First-principles data

We ran r²SCAN with HSE06 band edges + a polaron self-interaction correction on Mg on B's site in BN [F-43m] (remark: may be too deep; the host's gap may be too narrow; this method missed its lab check) and found that its (0/-1) CTL above the VBM is 1.30 eV and its (0/-1) CTL below the CBM is 4.49 eV. When interstitial tantalum in ScAl7N8 [Cm, no. 8] (alloy with ordered site occupancies) is calculated with HSE06 (remark: a lower state may be missing; spin-orbit coupling matters here, and is left out; less sure for a partly filled d or f shell; the host's gap may be too narrow; this method missed its lab check), the (+1/0) CTL above the VBM is 4.06 eV, the (+1/0) CTL below the CBM is 1.31 eV, the (0/-2) CTL above the VBM is 4.55 eV and the (0/-2) CTL below the CBM is 0.83 eV. When a chlorine substitutional on phosphorus in 3C-GaP is calculated with r²SCAN with HSE06 band edges (remark: a charge may not be stable), the (-1/-2) CTL above the VBM is 2.25 eV and the (-1/-2) CTL below the CBM is 0.01 eV. We ran HSE06 on a potassium substitutional on silicon in alpha-Si3N4 (6c Wyckoff site, 4 N neighbors, mean distance 1.74 Å) (remark: the host's gap may be too narrow) and found that its (0/-1) CTL above the VBM is 1.20 eV, its (0/-1) CTL below the CBM is 4.93 eV, its (-1/-3) CTL above the VBM is 3.35 eV and its (-1/-3) CTL below the CBM is 2.78 eV. When Ga on C's site in C [Fd-3m] is calculated with DD-RSH-CAM (remark: this method missed its lab check), the (+1/0) CTL above the VBM is 0.29 eV, the (+1/0) CTL below the CBM is 5.26 eV, the (0/-1) CTL above the VBM is 1.22 eV and the (0/-1) CTL below the CBM is 4.34 eV. We ran r2SCAN on a lead substitutional on gallium in β-Ga2O3 (most favourable atomic arrangement for each defect charge) (remark: not checked against measurements) and found that its (+1/-1) CTL above the VBM is 2.49 eV, its pressure coefficient of the (+1/-1) charge transition level with respect to the valence band edge is 28 meV/GPa and its d[EC − ε(+1/-1)]/dP is 17 meV/GPa. We ran r²SCAN+rVV10 with HSE06 band edges on interstitial phosphorus in CdI2-type HfS2 (remark: a lower state may be missing; the guest may have taken a host atom's site) and found that its (+3/-1) CTL above the VBM is 1.47 eV and its (+3/-1) CTL below the CBM is 0.38 eV. We ran DD-r²SCAN on a substitutional palladium atom in diamond cubic Si [Fd-3m, no. 227] (most favourable atomic arrangement for each defect charge) (remark: the spin is unsure) and found that its (+1/0) CTL above the VBM is 0.35 eV, its pressure coefficient of the (+1/0) charge transition level with respect to the valence band edge is -6 meV/GPa and its d[EC − ε(+1/0)]/dP is -11 meV/GPa. As measured, Si (Fd-3m) has a defect level above the valence band of 0.33 eV (for Pd, donor, substitutional). When a niobium substitutional on silicon in zincblende SiGe (ordered-alloy cell, N↑ − N↓ equivalent to 0 μB with defect charge +1 and 1 μB with defect charge 0) is calculated with r2SCAN (remark: one charge would lose its carrier to a band; this method missed its lab check), the (+1/0) CTL above the VBM is -0.06 eV and the (+1/0) CTL below the CBM is 0.84 eV. When substitutional Zn on the Ga site in freestanding GaSe monolayer is calculated with r²SCAN+rVV10 (remark: such values missed their lab check), the (+1/0) CTL above the VBM is 0.04 eV, the (+1/0) CTL below the CBM is 2.55 eV, the (+1/0) charge transition level relative to the vacuum level is -6.04 eV, the (0/-1) CTL above the VBM is 0.85 eV, the (0/-1) CTL below the CBM is 1.74 eV and the (0/-1) charge transition level relative to the vacuum level is -5.23 eV. When interstitial silicon in GeAsSe [Pnna, no. 52] is calculated with r²SCAN+rVV10 with HSE06 band edges (remark: a lower state may be missing), the (+2/+1) CTL above the VBM is 0.68 eV and the (+2/+1) CTL below the CBM is 1.59 eV. We ran HISS on a vacancy of Hf in HfO2 [Pca21] (net spin 0 μB at charge 0 and 1 μB at charge -1) (remark: the same atoms are lower as another defect; this method missed its lab check) and found that its (0/-1) CTL above the VBM is 2.13 eV and its (0/-1) CTL below the CBM is 4.84 eV.